At the DFT-PBEsol level, the v_{P}⁰ defect in K4AgAuP2 (potassium silver gold phosphide) (C2/m) (calculated in a cell of 32 atoms) (remark: doubtful) shows a total spin magnetic moment of the cell of 0.333 μ_B and a largest local magnetic moment (spin contribution) of 0.018 μ_B.

At the DFT (LDA) level, the Fe_{Se} defect (site 1 of 2) in β-SeO2 (doped with 25% iron) shows a total spin magnetic moment of the cell of 4 μ_B and a largest local magnetic moment (spin contribution) of 2.910 μ_B.